Bi3AsSe3 [#11] was studied in DFT-r2SCAN, where its minimum site-exchange energy of two unlike atoms equals 0.92 eV.
Within r2SCAN+rVV10, InAgSeS [#24] is found to have a minimum site-exchange energy of two unlike atoms of 0.96 eV.
AlCoSc [#38] was studied in DFT-r2SCAN, where its minimum site-exchange energy of two unlike atoms equals -0.09 eV.
ScBiTe3 [#11] (elements: metals) was studied in r2SCAN+rVV10, where its minimum site-exchange energy of two unlike atoms equals 0.04 eV.
Sc2SiTe [#141] (elements: metals) was studied in DFT-r2SCAN, where its minimum site-exchange energy of two unlike atoms equals -0.17 eV.
Within DFT-r2SCAN, ZnMg [#51] is found to have a minimum site-exchange energy of two unlike atoms of 0.54 eV.
Within DFT-r2SCAN, BeCu2GeS4 [#82] is found to have a minimum site-exchange energy of two unlike atoms of 0.55 eV.
Within r2SCAN+rVV10, chalcopyrite AgInSe2 [I-42d] (elements: metals) is found to have a minimum site-exchange energy of two unlike atoms of 1.05 eV.